Computed values

According to DFT (PBE), Ba2Mg3Hf2Co2 in P2/m has a mean distance from Hf to its 2 nearest neighbours of 2.483 Å.